Formula  Case  Method  H–B bond length at the defect [angstrom]
cubic boron nitride  nearest-neighbor V(N)–H(i) pair, q = +1, near-C_3v geometry  RPBE at r²SCAN's lattice  1.226